Q: What does r²SCAN give for NbRu3Si4 in No. 146 (remark: without LO-TO splitting)?
A: The highest phonon wavenumber at q = 0 (without LO–TO splitting) is 434 cm⁻¹.

Task: estimate the WC result for Nb3Ti4Mo in No. 123.
Answer: density of states within about 0.2 eV of the Fermi energy 1.822 states/eV per atom